Computed values

At the PBE+D3(BJ) level, B4N3P (P-6m2) (remark: doubtful: the gap is so narrow that the bands may be inverted) shows a hole effective mass (harmonic mean over directions) of 0.061 m_0.
At the DFT (LDA) level, ordered AlP0.375As0.625 (Pm) (uniaxial strain ε = -1.2% along [001]) shows a hole effective mass (harmonic mean over directions) of 0.275 m_0, an E_strained − E_unstrained of 1.320 meV atom⁻¹ and a tension-positive uniaxial stress of -1.645 GPa.
At the DFT-PBE level, SnSiO4 (I-4) (on the lattice of GeSiO4) (remark: doubtful) shows a hole effective mass (harmonic mean over directions) of 3.335 m_0.
According to DFT-PBE, Li8PbGeO8 (Amm2) (remark: doubtful) has a hole effective mass (harmonic mean over directions) of 1.375 m_0.
According to DFT (LDA), ordered MoSe1.25S0.75 (Cm) (uniaxial strain ε = +1% along [010]) has a hole effective mass (harmonic mean over directions) of 0.870 m_0, an E_strained − E_unstrained of 1.099 meV atom⁻¹ and a tension-positive uniaxial stress of 1.850 GPa.
At the DFT-PBE level, GeC2O6 (C2) shows a hole effective mass (harmonic mean over directions) of 2.063 m_0.
According to SCAN, HfO2 (hafnium dioxide) (Pca2_1) (+3% (001) biaxial strain, out-of-plane dimension fixed) has a hole effective mass (harmonic mean over directions) of 2.168 m_0, an E_strained − E_unstrained of 26.61 meV atom⁻¹ and a half-trace of the in-plane stress tensor (compression negative) of 11.24 GPa.
According to DFT (LDA), In4GaYN6 (Cm) (remark: doubtful) has a hole effective mass (harmonic mean over directions) of 1.814 m_0.